TPSS gives ReSSe (space group R3m, #160) a DOS within ~0.2 eV of E<sub>F</sub> of 0.676 states/eV per atom and an average Fermi velocity of 3.601 10⁵ m/s.